## 4H-germanium carbide, -2% biaxial strain in the (0001) plane
HSE06+D3(BJ) results
calculated widest band gap in the vicinity of the Fermi level: 2.865 eV
calculated highest occupied to lowest unoccupied eigenvalue gap: 2.865 eV

## indium gallium zinc oxide(11-20) surface (R3m), t_film = 5.0 Å
PBEsol results
IP: 5.96 eV